Calculated properties

According to r2SCAN, a metal with a share of the trapped electrons at an O vacancy holding one H (charge -1; with two electrons trapped on metals) in melt-quenched amorphous InGaZnO4 (quench rate 270 K/ps) (remark: such values missed their lab check, which had only other elements; a learned potential made the glass; most sites may ionize in a larger cell; some sites aren't minima in HSE06; most sites include a lasting rearrangement of the glass; most sites are probably less stable than at charge +1) has a ¹¹⁵In C_Q magnitude (mean of 25 In sites) of 313 MHz, a ¹¹⁵In quadrupole coupling e²qQ/h (C_Q), smallest magnitude among 25 sites occupied by In of 99 MHz, a maximum magnitude of the ¹¹⁵In quadrupolar coupling constant C_Q over 25 In sites of 566 MHz, a standard deviation (1σ) of the magnitude of the ¹¹⁵In quadrupolar coupling constant C_Q over 25 In sites of 114 MHz, a site-averaged magnitude of C_Q for ¹¹⁵In coordinated to 3 O (9 sites) of 344 MHz and a site-averaged magnitude of C_Q for ¹¹⁵In coordinated to 4 O (8 sites) of 268 MHz.
According to r2SCAN, a metal with a share of the trapped electrons at an O vacancy (charge 0) in a-InZnO (In:Zn = 5:1) (remark: such values missed their lab check, which had only other elements; a learned potential made the glass; most sites may ionize in a larger cell; some sites aren't minima in HSE06; some sites include a lasting rearrangement of the glass) has a site-averaged magnitude of C_Q for ¹¹⁵In coordinated to 5 O (4 sites) of 234 MHz.
According to r2SCAN, the metal atom (of those within 4 Å) whose 1s level changes most at interstitial H (charge +1) in amorphous In-Ga-Zn oxide (In:Ga:Zn = 3:1:1) (remark: such values missed their lab check, which had only other elements; a learned potential made the glass; some sites include a lasting rearrangement of the glass) has a ¹¹⁵In C_Q magnitude (mean of 11 In sites) of 236 MHz, a ¹¹⁵In quadrupole coupling e²qQ/h (C_Q), smallest magnitude among 11 sites occupied by In of 151 MHz, a maximum magnitude of the ¹¹⁵In quadrupolar coupling constant C_Q over 11 In sites of 314 MHz, a standard deviation (1σ) of the magnitude of the ¹¹⁵In quadrupolar coupling constant C_Q over 11 In sites of 64 MHz, a site-averaged magnitude of C_Q for ¹¹⁵In coordinated to 5 O (4 sites) of 240 MHz and a site-averaged magnitude of C_Q for ¹¹⁵In coordinated to 6 O (6 sites) of 224 MHz.
At the HSE06 on r²SCAN geometries level, the nearest metal to an H on metal at an O vacancy holding two H (charge 0) in In2O3 in the amorphous state (remark: such values missed their lab check, which had only other elements; a learned potential made the glass; some sites aren't minima in HSE06; some sites include a lasting rearrangement of the glass) shows a ¹¹⁵In C_Q magnitude (mean of 8 In sites) of 280 MHz, a ¹¹⁵In quadrupole coupling e²qQ/h (C_Q), smallest magnitude among 8 sites occupied by In of 146 MHz, a maximum magnitude of the ¹¹⁵In quadrupolar coupling constant C_Q over 8 In sites of 489 MHz and a standard deviation (1σ) of the magnitude of the ¹¹⁵In quadrupolar coupling constant C_Q over 8 In sites of 102 MHz.